Calculated properties

- Mg32Si15P [Im-3m], no spin: r2SCANh formation energy -0.23 eV atom⁻¹
- TaSeS [P3m1, #156]: optB88-vdW barrier height for layer gliding 2.47 meV Å⁻², energy barrier for interlayer sliding at the more resistant gap if two exist 2.47 meV Å⁻²
- CaHg2Te3 [Cc]: G₀W₀@r2SCAN (with r2SCAN's spin-orbit coupling added) smallest direct bandgap in single-shot GW (G₀W₀) with spin–orbit effects 0.84 eV, lowest direct bandgap relative to the fundamental bandgap (one-shot GW with spin-orbit interaction) 0.04 eV
- Sc2TiN3 [Immm, #71], (001)-oriented surface, slab: large: DFT-r2SCAN DFT-r2SCAN adsorption energy of atomic fluorine -1.811 eV
- Cu2MgSiTe3Se [Cm], (001) surface: r2SCAN+rVV10 (remark: may be polar) surface energy γ 1.00 J m-2
- Al2Ge2O7 [C2/c, #15], C in an interstitial position: r2SCAN, against HSE06's band edges defect donor level below the conduction band edge 3.28 eV, acceptor CTL w.r.t. VBM 4.42 eV, deepest defect energy level (above the VBM or below the CBM, whichever is closer) 2.34 eV
- Bi4InTe7 [P-3m1, #164]: DFT-PBEsol bulk modulus B 37 GPa
- Ca2Ir2O7 [Imma, #74], (011)-oriented surface, slab: large: DFT-r2SCAN DFT-r2SCAN adsorption energy of atomic hydrogen -2.828 eV
- L12 PuPb3, (111)-oriented surface: RPBE RPBE-calculated adsorption energy E_ads for OH -0.96 eV
- pyrophanite (MnTiO3) [R-3]: DFT-r2SCAN αV/3 at 300 K (r2SCAN, full QHA) 8.9 ppm/°C, fraction of the positive contribution to thermal expansion canceled by modes with negative Grüneisen parameters at 300 K (r2SCAN) 0.00 %
- CsCuHfSe3 [Cmcm, #63]: r2SCAN+rVV10 magnetic moment per atom 0.00 μ_B/atom
- alpha-PbAlO(BO3): DFT-r2SCAN formation energy -2.53 eV atom⁻¹
- Ag2CdSiTe4 [I-4, #82]: a search for surface states (r2SCAN+rVV10) (remark: a learned potential puts a cut that couldn't be used 0.07 J/m² lower) calculated energy range of the band gap covered by surface states 0.14 eV, calculated energy by which filled surface states extend into the bandgap 0.11 eV, calculated band gap narrowing due to unoccupied surface states 0.03 eV
- LiCuIn2Te4 [I-4, #82]: r2SCAN+rVV10 formation energy -0.53 eV atom⁻¹
- K2SnTe3 [P-1, #2]: r2SCAN+rVV10 calculated Eg 0.62 eV
- K2PtC2 [P-3m1, #164], (11-20)-oriented surface: r2SCAN+rVV10 surface energy γ 0.50 J m-2